DFT results

* Fe3CoPt4 (C2/m): r2SCAN DOS near EF (about ±0.2 eV) 0.483 states/eV per atom, near-EF spin polarization -40.08 %, max. atomic spin moment ms 3.257 μB
* hexagonal Dy3Ag3Si2Ge (P-62m): r2SCAN DOS near EF (about ±0.2 eV) 0.944 states/eV per atom, near-EF spin polarization -81.44 %, max. atomic spin moment ms 4.748 μB
* monoclinic PtVMoTe6 (Cm): OFR2 DOS near EF (about ±0.2 eV) 0.349 states/eV per atom
* hexagonal Sc4InC2Pb (P-6m2): LAK DOS near EF (about ±0.2 eV) 0.278 states/eV per atom
* Ga3AlPBi3 (Pmm2): vdW-DF3-opt1 DOS near EF (about ±0.2 eV) 0.081 states/eV per atom
* tetragonal NpAsTe (P4/nmm): BEEF-vdW DOS near EF (about ±0.2 eV) 1.774 states/eV per atom, near-EF spin polarization 89.18 %, max. atomic spin moment ms 3.719 μB
* monoclinic NiCu2Sn4 (C2/m): HSE12 DOS near EF (about ±0.2 eV) 0.249 states/eV per atom
* Hf2NbSb (Ama2): r2SCAN DOS near EF (about ±0.2 eV) 1.075 states/eV per atom
* monoclinic ordered HgGeSb1.5P0.5 (C2): rSCAN DOS near EF (about ±0.2 eV) 0.023 states/eV per atom
* trigonal ordered Zr0.75Ti0.25As (P3m1), P = 7.5 GPa: r2SCAN DOS near EF (about ±0.2 eV) 0.322 states/eV per atom
* ZrNi2Cd3 (P6/mmm), on the lattice of ZrNi2Zn3: SCAN DOS near EF (about ±0.2 eV) 0.635 states/eV per atom, max. atomic spin moment ms 0.000 μB
* orthorhombic LaPtGe2 (Cmcm): rMS-RPBEl DOS near EF (about ±0.2 eV) 0.359 states/eV per atom